Computed values

crystal; symmetry; case; theory; remark; result; experiment
N2S3O2; C2/c; -; rVV10; without LO-TO splitting; top zone-centre optical mode 1125 1/cm; -
rhombohedral Sb; R-3m; -3% biaxial strain in the (10-10) plane; r²SCAN+SOC; -; theoretical energy gap 0.0 eV; unstrained Sb (amorphous): band gap 0.1 eV